With LDA, we obtain for a two-dimensional (2D) nanosheet of SnS2 (two layers, parallel, S over S) an electron affinity of 5.48 eV.